DFT results

Within DFT-PBEsol, Nb₂MoZn (P4/mmm, No. 123) is found to have a bulk modulus K of 190 GPa.